Calculated properties

Q: What does GGA-PBEsol give for cubic VSi₃ (space group Pm3̄n, cubic) (in the VGe₃ lattice)?
A: The mean nearest-neighbour (NN) spacing is 2.578 Å and the average distance from the Si site to its 14 nearest neighbors is 2.910 Å.

Q: What does PET-OMAD-S (machine-learned potential) give for Mo2TiN3 (space group P2/m)?
A: The atomic volume is 9.7 Å³/atom.